RPBE on r²SCAN geometries run on substitutional Mo on the Ru site in amorphous Ru₅₀Ta₅₀, averaged over the different sites (remark: not checked against measurements; a learned potential made the glass; only 2 sites gave a value; sites were chosen for an easy hop of the host's atom) finished: binding energy to a neighbouring Ru vacancy (positive if they attract) = -0.11 eV, barrier to hop into a neighbouring Ru vacancy = 0.40 eV
PBEsol on r²SCAN geometries run on substitutional Mo on the Ru site in amorphous Ru₇₀Ta₃₀, averaged over the different sites (remark: not checked against measurements; a learned potential made the glass; some hops differ from the host atom's; sites were chosen for an easy hop of the host's atom) finished: binding energy to a neighbouring Ru vacancy (positive if they attract) = 0.15 eV
RPBE on r²SCAN geometries run on substitutional Al on the Ru site in amorphous Ru₄₆W₂₈N₂₆, averaged over the different sites (remark: not checked against measurements; a learned potential made the glass; only 2 sites gave a value; sites were chosen for an easy hop of the host's atom) finished: binding energy to a neighbouring Ru vacancy (positive if they attract) = 0.21 eV
RPBE on r²SCAN geometries run on substitutional W on the Ru site in amorphous Ru₃₇Ta₃₇N₂₆, averaged over the different sites (remark: not checked against measurements; a learned potential made the glass; only 2 sites gave a value; sites were chosen for an easy hop of the host's atom) finished: binding energy to a neighbouring Ru vacancy (positive if they attract) = 0.15 eV, barrier to hop into a neighbouring Ru vacancy = 1.09 eV, activation energy of the vacancy hop relative to Ru's own (barrier difference less binding) = -0.42 eV
r²SCAN run on substitutional Mg on the Ru site in amorphous Ru₅₀Ta₅₀, averaged over the different sites (remark: not checked against measurements; a learned potential made the glass; only 1 site gave a value; sites were chosen for an easy hop of the host's atom) finished: binding energy to a neighbouring Ru vacancy (positive if they attract) = 0.01 eV, barrier to hop into a neighbouring Ru vacancy = 0.52 eV
PBEsol on r²SCAN geometries run on substitutional Au on the Ru site in amorphous Ru₃₇Ta₃₇N₂₆, averaged over the different sites (remark: not checked against measurements; a learned potential made the glass; only 2 sites gave a value; sites were chosen for an easy hop of the host's atom) finished: binding energy to a neighbouring Ru vacancy (positive if they attract) = -0.03 eV
r²SCAN run on substitutional Ir on the Ru site in amorphous Ru₃₇Ta₃₇N₂₆, averaged over the different sites (remark: not checked against measurements; a learned potential made the glass; only 1 site gave a value; sites were chosen for an easy hop of the host's atom) finished: binding energy to a neighbouring Ru vacancy (positive if they attract) = 0.05 eV, activation energy of the vacancy hop relative to Ru's own (barrier difference less binding) = 0.03 eV
RPBE on r²SCAN geometries run on substitutional Ir on the Ru site in amorphous Ru₇₀Ta₃₀, averaged over the different sites (remark: not checked against measurements; a learned potential made the glass; sites were chosen for an easy hop of the host's atom) finished: binding energy to a neighbouring Ru vacancy (positive if they attract) = 0.02 eV, barrier to hop into a neighbouring Ru vacancy = 0.41 eV